First-principles data

- (100)-oriented Ru surface in #225, Ru atom 1.75 Å beneath the top atom of a relaxed 1×1 slab, 17.0 Å thick, cleaved across a 1.89 Å interlayer gap: DFT-r2SCAN (remark: r2SCAN probably overstates the clean faces' magnetism) out-of-plane displacement Δz from the bulk site (positive outward) 0.03 Å, magnitude of the lateral shift from the unrelaxed bulk position 0.00 Å, net Bader charge 0.05 e, nearest-neighbour Ru-Ru distance 2.578 Å
- zinc blende Ga0.75Sc0.25N with Lu on 2.08% of the cation sites, stress-free, one quasi-random Ga35Sc12LuN48 cell: HSE06 on r²SCAN+rVV10 geometries (remark: this method missed its lab check) calculated band gap (counting any defect levels) 3.58 eV
- gaseous SbClBr2⁻, doublet, anion of: dibromochloroantimony: ωB97X-D3(BJ) stockholder (Hirshfeld) charge on Sb 0.20 e, stockholder (Hirshfeld) charge on Cl -0.26 e, charge on each bromine atom by Hirshfeld partitioning -0.47 e, Hirshfeld spin density on Sb 0.82, Hirshfeld spin density on Cl 0.07, Hirshfeld atomic spin population of each Br 0.06
- ligand redistribution WOCl4(g) + AlH(CH3)2(g) → WH(O)Cl3(g) + Al(CH3)2Cl(g): ωB97X-D3(BJ) W-H bond length in the first product (bond formed by the reaction) 1.69 Å, W-H Mayer BO (bond formed, product 1) 0.91, charge on W in the first product from Hirshfeld population analysis 0.64 e, Al–Cl internuclear separation for the new bond in the second-listed product 2.11 Å, Al-Cl Mayer BO (bond formed, product 2) 1.14, q_Hirshfeld(Al) in product 2 0.58 e
- amorphous mixed oxide of indium, gallium and zinc in the atomic proportions 4:1:1, O atom (neighbours Zn at 1.97 Å (which has 4 O), In at 2.17 Å (5 O), In at 2.25 Å (6 O), In at 2.33 Å (6 O)), non-defective cell, melt-quench realization 1, spectrum broadened by 1 eV, photon energies calibrated using the experimental ZnO peak: LAK with a full core hole on r²SCAN geometries (remark: such values missed their lab check; a learned potential made the glass) onset energy of the oxygen K-edge NEXAFS spectrum at the 0.25 Mb level 531.36 eV, spectral centroid E_c of the oxygen K-edge absorption in the range 528 to 548 eV 538.01 eV, O K-edge XAS peak position (1st of 4 peaks) 533.3 eV, O K-edge absorption peak energy (2nd of 4 peaks) 536.1 eV, photon energy at the 3rd of 4 O K-edge absorption maxima 539.7 eV, O K-edge XAS peak position (4th of 4 peaks) 543.2 eV
- amorphous Al2O3 network, one N2 molecule, energetically preferred site in one glass model, centered 1.64 Å from the nearest atom of the unperturbed network, closest approach N–Al at 2.45 Å: r²SCAN+rVV10 (remark: not checked against measurements; a learned potential made the glass; bonds of the glass change; for the intact gas, which may also react with the glass) E(host + dissolved gas) − E(host) − E(free gas) 0.68 eV, ZPE correction to the solution energy 0.06 eV
- the reaction CH2NH* → CH2N* + H* on Co(0001): rev-vdW-DF2 N-H bond length in the transition state (breaking bond) 1.41 Å, modulus of the imaginary harmonic frequency of the transition structure on a rigid slab 1061 cm^-1, Q_ads^TS (Bader, net) -0.56 e, ZPE correction to E_a,fwd -0.14 eV
- Si3Ge:P (host space group P-4m2, [P] = 2.5×10²⁰ cm⁻³, 2.08% of Ge sites), ordered alloy, neutral dopants in a periodic supercell, undoped r2SCAN lattice parameters, without SOC: LAK on r²SCAN geometries (remark: the same calculation in HSE06 missed its lab check) calculated bandgap shift of the undoped host with the same number of added electrons and a uniform compensating background 0.002 eV